{"formula": "CoSi2", "sg": "Fm-3m, No. 225", "case": "brittle cleavage along a (111) sheet of Ni solutes occupying Co lattice sites, fluorite prototype, 2.05 Ni/nm² or 1 per 4 primitive cells in the plane, uncharged cell, cleavage between planes with d = 1.53 Å, Si outermost on both fracture surfaces", "xc": "RPBE on rescaled r2SCAN geometries", "remark": "not checked against measurements", "change in unrelaxed cleavage energy per Ni atom with respect to the pristine crystal [eV]": -0.21, "peak cohesive stress in unrelaxed cleavage, approximated by the stress at r2SCAN's peak-stress opening [GPa]": 24.9, "estimated change in peak cohesive stress (σ_max − σ_max,pure)/σ_max,pure at the r2SCAN peak-traction opening [%]": -0.9}